rSCAN run on ZrTi5O6 (space group P-62m, no. 189) finished: density of states within about 0.4 eV of the Fermi level = 0.204 states/eV per atom
LDA run on Ti4V4C3N (space group I4mm, no. 107) finished: density of states within about 0.4 eV of the Fermi level = 0.727 states/eV per atom
LDA run on Hf3ZrMo2N6 (space group P-6m2, no. 187) finished: density of states within about 0.4 eV of the Fermi level = 0.525 states/eV per atom
r²SCAN run on Hf6MoW2Pd3 (space group Cmmm) finished: density of states within about 0.4 eV of the Fermi level = 0.655 states/eV per atom, highest zone-centre vibration of the computed cell = 197.0 cm⁻¹, energy of mixing from Hf2MoPd and Hf2WPd in the P4/mmm structure = 0.458 meV/atom
r²SCAN run on Zr3Ir6Fe2Co (space group C2/m, no. 12) (remark: doubtful: the cell isn't fully relaxed) finished: density of states within about 0.4 eV of the Fermi level = 0.633 states/eV per atom, spin polarisation near the Fermi level = -46.52 %, largest spin moment on one atom = 3.322 μB
r2SCAN+rVV10 run on Y6Co4NiPd (space group I4/mmm, no. 139), -1.2% uniaxial strain along [100] finished: density of states within about 0.4 eV of the Fermi level = 0.453 states/eV per atom, spin polarisation near the Fermi level = 21.14 %, largest spin moment on one atom = 1.358 μB
LDA run on ZrNi4Ga (space group F-43m, no. 216) finished: density of states within about 0.4 eV of the Fermi level = 0.812 states/eV per atom
rVV10 run on NbSe3S8 (space group C2, no. 5) finished: density of states within about 0.4 eV of the Fermi level = 0.524 states/eV per atom, highest zone-centre vibration of the computed cell = 358.1 cm⁻¹
MS1 run on La2W4SiGe3C2 (space group I4mm) finished: density of states within about 0.4 eV of the Fermi level = 0.430 states/eV per atom, energy of mixing from LaW2Si2C and LaW2Ge2C in the P4/mmm structure = -0.341 meV/atom
HSE06 run on Ti2AgAu5 (space group Cmmm) finished: density of states within about 0.4 eV of the Fermi level = 0.552 states/eV per atom, highest zone-centre vibration of the computed cell = 200.0 cm⁻¹
mBEEF run on LaIr (space group C2/m, no. 12) finished: density of states within about 0.4 eV of the Fermi level = 0.869 states/eV per atom
LAK run on CoSn2 (space group I4/mcm) finished: density of states within about 0.4 eV of the Fermi level = 0.506 states/eV per atom